crystal & space group & system & functional & remark & (V_alloy − V_host) per W atom [Å^3] \\
\hline
Ru & #194 & ordered alloy with tungsten at a site fraction x = 1/16 on the ruthenium sublattice, charge-neutral Ru15W cell with P-6m2 symmetry & DFT (r2SCAN) & good to about 1 Å³ & 2.2 \\